Br<sub>2</sub>CoF<sub>2</sub>K<sub>2</sub> (#12), (001) in-plane biaxial strain of +2% by r2SCAN => magnetization M 0.43 μ_B/atom